Relaxed structures from a DFT study of F on O's site in a stack of monoclinic HfO2(010) between TiN(001) electrodes with 3.7 more O per nm²

They can include metastable forms and reference structures, such as a clean host or a free molecule. Learned potentials proposed many of the starting structures, and made any amorphous part.

A periodic cell (FHf56N60O119Ti60), relaxed in r2SCAN:
296
Lattice="10.59 0 0 3.6134 10.0883 0 -0.6001 1.0899 30.2853" pbc="T T T"
N 8.733 0.357 0.045
Ti 6.727 0.836 0.001
N 4.651 1.213 0.103
N 11.115 2.063 0.096
N 6.997 2.898 0.108
N 2.913 3.758 0.065
N 9.366 4.547 0.119
N 11.776 6.22 0.078
N 7.636 7.096 0.095
N 3.497 7.976 0.073
N 9.994 8.756 0.143
N 5.891 9.662 0.09
N 5.281 5.432 0.161
N 6.698 0.794 2.134
N 2.583 1.643 2.121
N 9.06 2.469 2.124
N 4.948 3.311 2.135
N 11.434 4.153 2.118
N 3.213 5.851 2.127
N 9.686 6.659 2.126
N 5.574 7.54 2.114
N 12.044 8.35 2.125
N 3.823 10.05 2.116
Ti 8.753 0.362 2.163
Ti 4.644 1.197 2.182
Ti 11.115 2.061 2.159
Ti 7.003 2.906 2.19
Ti 2.889 3.745 2.171
Ti 9.374 4.558 2.184
N 7.314 4.996 2.158
Ti 5.273 5.435 2.196
Ti 11.744 6.239 2.183
Ti 7.627 7.1 2.193
Ti 3.515 7.965 2.18
Ti 9.991 8.767 2.195
N 7.944 9.201 2.152
Ti 5.88 9.638 2.173
Ti 5.568 7.535 4.233
N 8.748 0.372 4.28
Ti 6.696 0.787 4.279
N 4.637 1.212 4.279
Ti 2.578 1.638 4.265
N 11.113 2.055 4.273
Ti 9.06 2.464 4.265
N 7.005 2.891 4.289
Ti 4.945 3.312 4.279
N 2.89 3.739 4.258
Ti 11.431 4.147 4.285
N 9.369 4.567 4.279
Ti 7.312 4.984 4.314
N 5.259 5.423 4.275
Ti 3.204 5.847 4.291
N 11.734 6.256 4.266
Ti 9.674 6.67 4.265
N 7.623 7.097 4.278
N 3.512 7.951 4.274
Ti 12.043 8.366 4.271
N 9.992 8.775 4.287
Ti 7.945 9.205 4.313
N 5.881 9.625 4.27
Ti 3.82 10.052 4.294
Ti 2.891 3.739 6.346
Ti 11.713 6.269 6.35
Ti 8.742 0.38 6.396
N 6.689 0.786 6.44
Ti 4.635 1.218 6.378
N 2.578 1.63 6.414
Ti 11.107 2.051 6.385
N 9.059 2.467 6.445
Ti 7.003 2.874 6.39
N 4.942 3.319 6.423
N 11.424 4.157 6.418
Ti 9.364 4.55 6.369
N 7.309 4.979 6.442
Ti 5.266 5.435 6.354
N 3.194 5.857 6.389
N 9.664 6.668 6.421
Ti 7.604 7.091 6.364
N 5.561 7.527 6.4
Ti 3.517 7.97 6.367
N 12.043 8.364 6.437
Ti 9.992 8.772 6.38
N 7.94 9.199 6.431
Ti 5.888 9.606 6.366
N 3.824 10.048 6.43
N 2.898 3.755 8.397
N 5.242 5.436 8.448
Ti 3.205 5.902 8.446
N 11.685 6.277 8.428
N 7.581 7.087 8.418
N 5.891 9.621 8.44
N 8.748 0.368 8.452
N 4.631 1.23 8.485
Ti 2.581 1.589 8.538
N 0.544 2.053 8.507
N 6.98 2.857 8.515
Ti 4.852 3.341 8.533
N 9.386 4.54 8.474
N 3.505 7.972 8.506
N 9.996 8.754 8.533
Ti 6.707 0.836 8.588
Ti 11.467 4.191 8.57
Ti 7.262 4.938 8.584
Ti 9.642 6.603 8.562
Ti 11.973 8.353 8.606
Ti 7.958 9.212 8.553
Ti 3.814 10.015 8.591
Ti 9.121 2.482 8.657
Ti 5.631 7.523 8.701
O 2.982 6.155 10.37
O 9.261 6.651 10.44
O 2.448 1.473 10.528
O 1.259 4.044 10.467
O 7.276 4.541 10.498
O 5.512 7.678 10.492
O 8.166 9.258 10.513
O 6.954 0.876 10.592
O 9.354 2.256 10.592
O 4.63 3.501 10.586
O 11.94 8.52 10.646
O 3.656 9.983 10.586
Hf 3.702 7.856 11.231
Hf 0.74 2.312 11.363
Hf 6.345 2.748 11.415
Hf 9.867 8.354 11.403
Hf 3.105 4.575 11.566
Hf 12.408 10.502 11.612
Hf 7.121 10.392 11.877
Hf 8.182 5.581 11.964
O 5.062 1.461 12.499
O 4.176 6.245 12.496
O 9.769 6.747 12.746
O 10.235 1.395 12.834
O 7.643 1.741 12.948
O 1.39 4.025 12.896
O 6.637 4.111 12.93
O 11.072 9.284 12.928
O 9.228 4.238 13.009
O 3.084 8.924 12.956
O 8.481 9.08 13.01
O 5.842 9.207 12.954
O 2.275 1.616 13.051
O 4.027 3.86 13.208
O 6.983 6.585 13.186
F 12.329 6.581 13.258
Hf 5.298 5.408 13.955
Hf 10.688 5.392 13.976
Hf 4.481 10.39 14.014
Hf 9.76 10.524 13.989
Hf 7.969 3.228 14.424
Hf 7.088 8.224 14.417
Hf 2.614 3.157 14.49
Hf 12.374 8.296 14.486
O 6.265 2.127 15.118
O 5.356 7.155 15.079
O 0.965 2.026 15.218
O 10.753 7.136 15.17
O 1.435 4.556 15.535
O 6.752 4.563 15.541
O 9.413 4.554 15.491
O 3.196 9.586 15.492
O 8.52 9.612 15.484
O 11.153 9.648 15.535
O 4.087 4.582 15.572
O 5.867 9.581 15.578
O 3.628 2.048 15.848
O 8.874 2.083 15.852
O 2.738 7.139 15.876
O 8.033 7.137 15.881
Hf 10.584 3.141 16.591
Hf 5.3 3.168 16.582
Hf 4.447 8.183 16.59
Hf 9.738 8.197 16.572
Hf 2.703 5.428 17.033
Hf 7.996 5.431 17.033
Hf 7.152 10.46 17.036
Hf 12.427 10.489 17.052
O 5.247 1.447 17.723
O 10.507 1.448 17.749
O 4.413 6.489 17.726
O 9.704 6.49 17.718
O 1.259 4.036 18.062
O 6.553 4.039 18.072
O 9.197 4.035 18.144
O 3.057 9.078 18.132
O 5.707 9.069 18.084
O 8.357 9.075 18.136
O 11.003 9.088 18.058
O 3.906 4.03 18.157
O 2.587 1.442 18.482
O 7.879 1.454 18.498
O 1.761 6.482 18.504
O 7.056 6.479 18.499
Hf 5.331 5.412 19.191
Hf 10.626 5.42 19.182
Hf 4.487 10.458 19.184
Hf 9.779 10.469 19.186
Hf 2.623 3.159 19.617
Hf 7.917 3.174 19.628
Hf 7.077 8.206 19.614
Hf 12.37 8.204 19.618
O 0.912 2.086 20.321
O 6.2 2.097 20.326
O 5.365 7.131 20.318
O 10.651 7.14 20.308
O 1.396 4.536 20.737
O 4.049 4.55 20.665
O 9.348 4.553 20.666
O 3.209 9.59 20.653
O 5.849 9.585 20.73
O 8.498 9.598 20.651
O 11.147 9.591 20.731
O 6.694 4.546 20.752
O 3.55 2.094 21.077
O 8.868 2.097 21.061
O 2.714 7.13 21.07
O 8.012 7.14 21.073
Hf 5.25 3.164 21.781
Hf 10.558 3.151 21.773
Hf 4.411 8.193 21.762
Hf 9.712 8.201 21.77
Hf 2.651 5.412 22.215
Hf 7.956 5.45 22.223
Hf 7.1 10.463 22.207
Hf 12.409 10.483 22.21
O 4.34 6.495 22.95
O -0.095 1.463 22.963
O 5.161 1.487 22.959
O 9.643 6.514 22.958
O 5.663 9.054 23.249
O 1.226 4.004 23.281
O 3.856 4.015 23.294
O 6.507 4.039 23.301
O 9.183 4.064 23.317
O 3.016 9.081 23.279
O 8.316 9.086 23.254
O 10.979 9.076 23.257
O 7.822 1.509 23.584
O 1.652 6.494 23.59
O 6.976 6.5 23.637
O 2.519 1.407 23.674
Hf 9.789 10.467 24.316
Hf 5.296 5.422 24.365
Hf 10.616 5.404 24.378
Hf 4.441 10.389 24.372
Hf 2.628 3.097 24.802
Hf 7.942 3.21 24.794
Hf 7.112 8.228 24.811
Hf 12.388 8.175 24.797
O 5.494 7.013 25.633
O 10.777 7.109 25.633
O 6.417 1.95 25.684
O 8.594 9.529 25.723
O 1.06 1.817 25.819
O 4.007 4.464 25.767
O 3.262 9.323 25.789
O 11.213 9.687 25.836
O 1.36 4.342 25.889
O 9.372 4.574 25.859
O 5.826 9.516 25.852
O 9.042 2.094 26.04
O 6.7 4.454 26.044
O 2.787 6.798 25.989
O 8.216 7.081 26.026
O 3.659 2.027 26.288
Hf 9.785 8.358 26.827
Hf 5.229 3.142 26.942
Hf 4.267 7.983 26.856
Hf 10.503 3.146 27.195
Hf 7.952 1.053 27.409
Hf 2.54 5.254 27.386
Hf 8.132 5.582 27.36
Hf 5.93 10.881 27.395
O 9.887 1.263 28.241
O 11.186 5.053 28.215
O 6.33 2.02 28.279
O 1.714 2.601 28.256
O 8.707 3.758 28.268
O 4.149 4.281 28.311
O 5.024 9.107 28.333
O 11.078 9.361 28.297
O 6.518 6.026 28.367
O 3.066 6.97 28.367
O 9.112 7.242 28.363
O 7.525 10.338 28.378
Ti 10.932 5.262 30.125
Ti 6.611 6.101 30.18
Ti 11.397 9.373 30.244
Ti 7.452 10.277 30.181
Ti 3.134 11.126 30.153
Ti 1.952 2.671 30.267
Ti 8.492 3.634 30.254
Ti 4.328 4.361 30.276
Ti 2.672 6.994 30.255
Ti 9.049 7.671 30.267
Ti 5.013 8.714 30.262

A periodic cell (FHf56N60O119Ti60), relaxed in r2SCAN:
296
Lattice="10.59 0 0 3.6134 10.0883 0 -0.6001 1.0899 30.2853" pbc="T T T"
N 8.73 0.372 0.044
Ti 6.724 0.847 0.001
N 4.645 1.229 0.102
N 11.111 2.078 0.098
N 6.994 2.909 0.105
N 2.909 3.768 0.058
N 9.364 4.557 0.117
N 11.77 6.231 0.079
N 7.632 7.109 0.093
N 3.495 7.988 0.07
N 9.989 8.768 0.139
N 5.887 9.675 0.086
N 5.277 5.446 0.159
N 6.693 0.81 2.131
N 2.577 1.659 2.126
N 9.056 2.484 2.128
N 4.943 3.326 2.135
N 11.43 4.167 2.121
N 3.208 5.865 2.123
N 9.682 6.673 2.119
N 5.57 7.556 2.111
N 12.041 8.365 2.116
N 7.939 9.219 2.148
N 3.819 10.067 2.114
Ti 8.747 0.378 2.161
Ti 4.639 1.214 2.18
Ti 11.11 2.078 2.155
Ti 6.998 2.921 2.187
Ti 2.885 3.76 2.168
Ti 9.372 4.572 2.182
N 7.311 5.01 2.151
Ti 5.269 5.45 2.195
Ti 11.742 6.255 2.181
Ti 7.622 7.115 2.192
Ti 3.511 7.977 2.177
Ti 9.985 8.782 2.192
Ti 5.877 9.657 2.173
Ti 5.565 7.554 4.234
N 8.743 0.391 4.278
Ti 6.691 0.807 4.273
N 4.631 1.232 4.28
Ti 2.57 1.661 4.272
N 11.109 2.074 4.281
Ti 9.057 2.48 4.278
N 6.998 2.909 4.285
Ti 4.937 3.329 4.281
N 2.885 3.759 4.263
Ti 11.428 4.162 4.293
N 9.365 4.585 4.275
Ti 7.307 5 4.299
N 5.255 5.441 4.271
Ti 3.202 5.864 4.28
N 11.731 6.275 4.262
Ti 9.67 6.687 4.261
N 7.619 7.115 4.267
N 3.508 7.97 4.264
Ti 12.039 8.386 4.252
N 9.987 8.793 4.28
Ti 7.937 9.227 4.303
N 5.876 9.646 4.27
Ti 3.816 10.075 4.289
Ti 5.259 5.451 6.348
Ti 11.716 6.297 6.342
Ti 7.606 7.11 6.344
Ti 8.738 0.386 6.391
N 6.682 0.807 6.434
Ti 4.621 1.242 6.385
N 2.57 1.655 6.431
Ti 11.107 2.076 6.409
N 9.054 2.486 6.442
Ti 6.993 2.895 6.388
N 4.933 3.34 6.423
Ti 2.887 3.766 6.361
N 11.42 4.183 6.418
Ti 9.356 4.579 6.362
N 7.303 4.997 6.434
N 3.192 5.881 6.398
N 9.664 6.688 6.411
N 5.561 7.548 6.391
Ti 3.509 7.99 6.351
N 12.035 8.383 6.421
Ti 9.986 8.793 6.367
N 7.933 9.223 6.426
Ti 5.882 9.635 6.363
N 3.818 10.072 6.428
N 8.739 0.375 8.435
N 2.892 3.789 8.406
N 5.243 5.458 8.438
N 11.693 6.316 8.439
N 7.592 7.1 8.387
N 3.506 7.99 8.439
N 5.884 9.65 8.447
N 4.619 1.25 8.501
N 6.967 2.88 8.508
Ti 4.842 3.37 8.537
Ti 11.468 4.257 8.546
N 9.374 4.568 8.461
Ti 3.212 5.967 8.489
Ti 9.616 6.63 8.549
N 9.978 8.775 8.485
Ti 6.699 0.852 8.589
Ti 2.562 1.604 8.555
N 0.537 2.092 8.601
Ti 9.098 2.507 8.6
Ti 7.262 4.951 8.592
Ti 5.655 7.528 8.642
Ti 7.957 9.248 8.557
Ti 3.795 9.993 8.591
Ti 11.95 8.365 8.657
O 3.129 6.28 10.43
O 9.232 6.638 10.436
O 5.685 7.647 10.447
O 1.248 4.205 10.46
O 7.262 4.559 10.49
O 8.171 9.266 10.508
O 6.955 0.892 10.566
O 2.393 1.534 10.627
O 9.241 2.255 10.565
O 4.628 3.536 10.59
O 11.774 8.559 10.61
O 3.61 9.891 10.554
Hf 0.608 2.426 11.164
Hf 6.34 2.728 11.39
Hf 4.028 7.898 11.426
Hf 9.821 8.329 11.416
Hf 3.11 4.626 11.58
Hf 12.394 10.449 11.607
Hf 7.07 10.367 11.881
Hf 8.187 5.549 11.973
O 5.104 1.417 12.432
O 4.228 6.238 12.598
O 10.387 1.402 12.707
O 9.767 6.704 12.755
O 5.646 9.068 12.794
O 1.428 3.9 12.868
O 6.664 4.062 12.931
O 11.009 9.245 12.935
O 7.698 1.679 12.972
O 9.256 4.184 12.987
O 2.995 8.972 12.963
O 8.386 9.066 13.03
O 4.036 3.843 13.201
O 6.99 6.541 13.209
F 12.347 6.513 13.265
O 2.568 1.369 13.381
Hf 5.334 5.331 14.01
Hf 10.705 5.337 13.971
Hf 4.474 10.391 14.01
Hf 9.721 10.508 13.978
Hf 7.983 3.184 14.419
Hf 7.067 8.178 14.436
Hf 2.652 3.102 14.499
Hf 12.35 8.267 14.491
O 6.236 2.112 15.097
O 5.362 7.103 15.107
O 0.921 2.031 15.19
O 10.742 7.097 15.165
O 1.443 4.533 15.529
O 9.416 4.526 15.478
O 3.195 9.561 15.495
O 8.514 9.589 15.496
O 11.146 9.619 15.54
O 4.105 4.54 15.589
O 6.769 4.523 15.553
O 5.861 9.539 15.557
O 8.858 2.059 15.869
O 2.731 7.114 15.875
O 8.029 7.116 15.874
O 3.599 2.054 15.952
Hf 5.307 3.127 16.614
Hf 10.586 3.124 16.592
Hf 4.439 8.158 16.589
Hf 9.741 8.177 16.571
Hf 2.704 5.399 17.032
Hf 8 5.406 17.039
Hf 7.152 10.423 17.043
Hf 12.431 10.46 17.056
O -0.067 1.419 17.738
O 5.267 1.401 17.727
O 4.408 6.465 17.732
O 9.706 6.465 17.713
O 1.265 4.011 18.061
O 6.559 4.016 18.085
O 9.199 4.013 18.145
O 5.708 9.046 18.076
O 8.364 9.039 18.144
O 3.061 9.053 18.138
O 11.008 9.06 18.061
O 3.914 4.007 18.172
O 2.605 1.403 18.513
O 7.894 1.425 18.513
O 1.763 6.457 18.505
O 7.057 6.457 18.497
Hf 5.331 5.394 19.197
Hf 10.63 5.399 19.184
Hf 4.491 10.437 19.188
Hf 9.789 10.438 19.198
Hf 2.627 3.134 19.623
Hf 7.92 3.151 19.635
Hf 7.08 8.184 19.618
Hf 12.376 8.18 19.621
O 0.908 2.069 20.32
O 6.202 2.076 20.328
O 5.367 7.112 20.321
O 10.652 7.119 20.308
O 1.399 4.517 20.739
O 4.052 4.533 20.672
O 9.35 4.534 20.667
O 3.213 9.572 20.657
O 5.854 9.563 20.733
O 8.501 9.579 20.657
O 11.154 9.567 20.736
O 6.697 4.526 20.758
O 3.55 2.079 21.089
O 8.869 2.08 21.071
O 2.719 7.111 21.072
O 8.016 7.12 21.074
Hf 5.253 3.147 21.785
Hf 10.561 3.135 21.776
Hf 4.414 8.177 21.766
Hf 9.716 8.182 21.775
Hf 2.654 5.394 22.218
Hf 7.957 5.433 22.227
Hf 7.103 10.446 22.212
Hf 12.414 10.466 22.216
O -0.09 1.447 22.965
O 5.166 1.47 22.962
O 4.342 6.48 22.953
O 9.646 6.498 22.959
O 1.228 3.989 23.284
O 3.859 3.999 23.297
O 6.508 4.025 23.305
O 9.186 4.048 23.319
O 5.667 9.04 23.253
O 3.022 9.066 23.282
O 8.321 9.07 23.258
O 10.983 9.062 23.26
O 7.827 1.495 23.589
O 1.655 6.48 23.591
O 6.979 6.486 23.639
O 2.524 1.393 23.68
Hf 9.795 10.454 24.319
Hf 5.298 5.41 24.368
Hf 10.619 5.392 24.381
Hf 4.446 10.376 24.376
Hf 2.628 3.086 24.805
Hf 7.943 3.201 24.796
Hf 7.114 8.218 24.814
Hf 12.393 8.161 24.799
O 5.498 7.003 25.633
O 10.783 7.097 25.634
O 6.421 1.939 25.689
O 8.598 9.521 25.727
O 1.059 1.809 25.82
O 4.006 4.454 25.767
O 3.266 9.311 25.792
O 11.22 9.677 25.836
O 1.36 4.336 25.89
O 9.369 4.567 25.859
O 5.831 9.508 25.858
O 9.045 2.087 26.041
O 6.698 4.445 26.047
O 2.794 6.785 25.989
O 8.223 7.071 26.023
O 3.658 2.018 26.29
Hf 9.792 8.35 26.826
Hf 5.225 3.133 26.943
Hf 4.272 7.972 26.858
Hf 10.499 3.146 27.197
Hf 7.95 1.051 27.408
Hf 2.536 5.248 27.391
Hf 8.124 5.58 27.362
Hf 5.919 10.882 27.399
O 9.887 1.269 28.242
O 11.176 5.061 28.213
O 6.33 2.02 28.281
O 1.714 2.615 28.253
O 8.703 3.76 28.267
O 4.153 4.286 28.308
O 5.018 9.108 28.333
O 11.076 9.362 28.298
O 6.514 6.04 28.366
O 3.058 6.971 28.365
O 9.105 7.248 28.364
O 7.518 10.351 28.38
Ti 10.926 5.275 30.12
Ti 6.608 6.116 30.182
Ti 11.392 9.386 30.247
Ti 7.445 10.29 30.183
Ti 3.132 11.137 30.159
Ti 1.949 2.688 30.268
Ti 8.486 3.645 30.252
Ti 4.326 4.371 30.273
Ti 2.669 7.004 30.255
Ti 9.045 7.688 30.261
Ti 5.008 8.726 30.257

A periodic cell (FHf56N60O119Ti60), relaxed in r2SCAN:
296
Lattice="10.59 0 0 3.6134 10.0883 0 -0.6001 1.0899 30.2853" pbc="T T T"
N 8.716 0.342 0.046
Ti 6.708 0.819 0
N 4.629 1.196 0.103
N 11.096 2.045 0.103
N 6.982 2.877 0.113
N 2.896 3.738 0.071
N 9.35 4.528 0.118
N 11.759 6.203 0.081
N 7.618 7.075 0.097
N 3.48 7.96 0.076
N 9.977 8.734 0.145
N 5.873 9.645 0.099
N 5.264 5.413 0.163
N 6.678 0.771 2.132
N 2.561 1.62 2.127
N 9.041 2.446 2.13
N 4.928 3.288 2.137
N 11.414 4.129 2.125
N 3.192 5.828 2.128
N 9.667 6.635 2.126
N 5.554 7.518 2.111
N 12.025 8.328 2.124
N 3.802 10.028 2.119
Ti 8.732 0.342 2.163
Ti 4.625 1.175 2.185
Ti 11.093 2.037 2.158
Ti 6.983 2.882 2.192
Ti 2.868 3.721 2.175
Ti 9.357 4.532 2.187
N 7.295 4.972 2.158
Ti 5.254 5.411 2.199
Ti 11.726 6.218 2.184
Ti 7.606 7.076 2.196
Ti 3.495 7.942 2.181
Ti 9.972 8.743 2.196
N 7.925 9.177 2.15
Ti 5.859 9.616 2.178
Ti 5.546 7.503 4.233
N 8.724 0.344 4.276
Ti 6.672 0.76 4.273
N 4.615 1.183 4.279
Ti 2.553 1.613 4.28
N 11.09 2.028 4.282
Ti 9.037 2.436 4.286
N 6.979 2.864 4.291
Ti 4.92 3.284 4.274
N 2.867 3.709 4.267
Ti 11.41 4.115 4.291
N 9.346 4.54 4.282
Ti 7.289 4.957 4.31
N 5.237 5.393 4.277
Ti 3.182 5.815 4.29
N 11.712 6.226 4.267
Ti 9.651 6.64 4.266
N 7.6 7.068 4.278
N 3.49 7.919 4.268
Ti 12.019 8.335 4.269
N 9.968 8.745 4.285
Ti 7.922 9.174 4.302
N 5.858 9.595 4.268
Ti 3.796 10.026 4.299
Ti 8.704 0.338 6.386
N 6.66 0.751 6.438
Ti 4.612 1.178 6.373
N 2.554 1.593 6.416
Ti 11.079 2.022 6.408
N 9.027 2.436 6.439
Ti 6.968 2.846 6.39
N 4.917 3.284 6.427
Ti 2.874 3.706 6.361
N 11.4 4.122 6.435
Ti 9.335 4.531 6.372
N 7.281 4.949 6.442
Ti 5.241 5.402 6.353
N 3.17 5.818 6.394
Ti 11.689 6.229 6.351
N 9.641 6.637 6.421
Ti 7.578 7.06 6.36
N 5.535 7.489 6.396
Ti 3.491 7.924 6.355
N 12.015 8.324 6.431
Ti 9.96 8.735 6.371
N 7.916 9.162 6.432
Ti 5.871 9.558 6.355
N 3.797 10.013 6.418
N 8.709 0.318 8.414
N 2.879 3.718 8.408
N 5.216 5.401 8.446
N 11.663 6.237 8.439
N 7.554 7.053 8.428
N 5.866 9.572 8.422
N 4.611 1.179 8.472
Ti 2.599 1.528 8.509
N 9.356 4.519 8.466
Ti 3.181 5.859 8.464
N 3.473 7.927 8.492
N 9.971 8.718 8.527
Ti 3.777 9.949 8.523
Ti 6.667 0.761 8.606
N 0.505 2.013 8.593
Ti 9.015 2.46 8.579
N 6.937 2.821 8.555
Ti 4.847 3.31 8.583
Ti 11.44 4.182 8.582
Ti 7.239 4.938 8.596
Ti 9.623 6.58 8.578
Ti 11.956 8.315 8.603
Ti 7.923 9.156 8.588
Ti 5.587 7.493 8.715
O 2.961 6.083 10.384
O 9.292 6.656 10.446
O 2.486 1.387 10.499
O 9.094 2.212 10.527
O 1.224 3.938 10.511
O 7.294 4.595 10.484
O 5.431 7.652 10.492
O 8.13 9.226 10.519
O 3.61 9.987 10.516
O 6.908 0.732 10.599
O 4.696 3.435 10.574
O 11.961 8.479 10.649
Hf 0.58 2.078 10.882
Hf 3.625 7.811 11.256
Hf 6.471 2.735 11.357
Hf 9.856 8.388 11.412
Hf 3.093 4.516 11.615
Hf 12.385 10.453 11.652
Hf 7.168 10.459 11.922
Hf 8.214 5.598 11.984
O 5.182 1.49 12.47
O 4.13 6.247 12.525
O 10.397 1.444 12.631
O 9.744 6.805 12.769
O 6.708 4.121 12.896
O 3.073 9.017 12.926
O 5.851 9.255 12.94
O 11.066 9.303 12.941
O 7.742 1.741 12.966
O 1.576 4.313 13.03
O 9.294 4.283 13.031
O 8.491 9.131 13.023
O 2.491 1.643 13.195
O 4.135 3.844 13.209
O 6.985 6.619 13.169
F 12.285 6.794 13.188
Hf 5.336 5.425 13.938
Hf 10.741 5.475 13.992
Hf 4.543 10.509 13.975
Hf 9.782 10.575 14.002
Hf 8.012 3.282 14.425
Hf 7.094 8.265 14.411
Hf 2.667 3.246 14.511
Hf 12.404 8.377 14.504
O 6.286 2.186 15.109
O 5.377 7.192 15.067
O 0.963 2.131 15.172
O 10.79 7.206 15.192
O 6.778 4.614 15.528
O 9.432 4.615 15.504
O 3.246 9.664 15.469
O 8.544 9.667 15.492
O 11.184 9.72 15.548
O 1.439 4.625 15.614
O 4.112 4.643 15.567
O 5.898 9.634 15.573
O 3.633 2.13 15.923
O 8.901 2.142 15.86
O 2.766 7.202 15.876
O 8.054 7.192 15.88
Hf 5.326 3.214 16.587
Hf 10.614 3.213 16.598
Hf 4.478 8.242 16.569
Hf 9.759 8.252 16.581
Hf 2.731 5.488 17.046
Hf 8.021 5.482 17.026
Hf 7.18 10.509 17.039
Hf 12.466 10.548 17.054
O -0.033 1.497 17.738
O 5.294 1.487 17.721
O 4.447 6.548 17.725
O 9.725 6.54 17.725
O 1.284 4.075 18.102
O 6.58 4.086 18.071
O 3.084 9.129 18.129
O 5.735 9.115 18.081
O 8.384 9.121 18.146
O 11.032 9.133 18.065
O 3.933 4.085 18.164
O 9.22 4.085 18.151
O 2.627 1.477 18.51
O 7.917 1.496 18.511
O 1.781 6.531 18.511
O 7.081 6.523 18.503
Hf 5.354 5.46 19.187
Hf 10.645 5.464 19.189
Hf 4.514 10.5 19.182
Hf 9.805 10.509 19.189
Hf 2.643 3.204 19.619
Hf 7.938 3.22 19.629
Hf 7.097 8.25 19.612
Hf 12.393 8.254 19.616
O 0.93 2.125 20.328
O 6.219 2.139 20.327
O 5.384 7.171 20.321
O 10.672 7.183 20.315
O 4.068 4.59 20.67
O 9.366 4.592 20.673
O 3.229 9.63 20.653
O 5.867 9.622 20.734
O 8.519 9.637 20.658
O 11.166 9.632 20.738
O 1.411 4.577 20.752
O 6.711 4.586 20.754
O 3.563 2.135 21.092
O 8.881 2.139 21.071
O 2.73 7.169 21.073
O 8.027 7.177 21.077
Hf 5.265 3.197 21.779
Hf 10.575 3.184 21.774
Hf 4.426 8.226 21.76
Hf 9.726 8.233 21.771
Hf 2.667 5.449 22.215
Hf 7.97 5.484 22.223
Hf 7.115 10.498 22.207
Hf 12.423 10.52 22.211
O -0.082 1.495 22.968
O 5.175 1.52 22.965
O 4.352 6.529 22.955
O 9.654 6.545 22.964
O 1.239 4.029 23.291
O 3.867 4.048 23.3
O 6.519 4.066 23.303
O 9.194 4.094 23.323
O 3.023 9.111 23.28
O 5.674 9.081 23.252
O 8.325 9.117 23.259
O 10.989 9.104 23.263
O 7.83 1.533 23.59
O 1.657 6.52 23.593
O 6.983 6.525 23.64
O 2.53 1.43 23.683
Hf 9.794 10.489 24.318
Hf 5.304 5.445 24.364
Hf 10.621 5.427 24.38
Hf 4.446 10.41 24.37
Hf 2.635 3.123 24.797
Hf 7.949 3.233 24.791
Hf 12.388 8.201 24.793
Hf 7.116 8.25 24.808
O 5.497 7.032 25.636
O 10.778 7.128 25.636
O 6.425 1.968 25.694
O 8.596 9.548 25.727
O 1.063 1.832 25.823
O 4.011 4.486 25.773
O 3.263 9.341 25.788
O 11.211 9.703 25.841
O 1.362 4.354 25.894
O 9.377 4.588 25.866
O 5.827 9.53 25.852
O 9.043 2.106 26.042
O 6.705 4.472 26.042
O 2.783 6.816 25.992
O 8.211 7.097 26.033
O 3.664 2.047 26.296
Hf 9.78 8.37 26.83
Hf 5.234 3.164 26.944
Hf 4.262 7.996 26.852
Hf 10.504 3.146 27.193
Hf 7.941 1.067 27.403
Hf 2.537 5.267 27.383
Hf 8.134 5.59 27.36
Hf 5.946 10.891 27.384
O 9.872 1.26 28.244
O 11.18 5.045 28.221
O 6.313 2.02 28.283
O 1.701 2.585 28.268
O 8.694 3.749 28.267
O 4.133 4.282 28.316
O 5.02 9.108 28.336
O 11.069 9.367 28.299
O 6.513 6.007 28.37
O 3.057 6.976 28.373
O 9.109 7.243 28.366
O 7.523 10.321 28.382
Ti 10.919 5.244 30.132
Ti 3.117 11.109 30.148
Ti 8.473 3.619 30.243
Ti 6.594 6.082 30.182
Ti 11.378 9.358 30.238
Ti 7.434 10.255 30.184
Ti 1.94 2.65 30.267
Ti 4.306 4.344 30.281
Ti 2.657 6.98 30.257
Ti 9.032 7.654 30.267
Ti 4.998 8.696 30.253
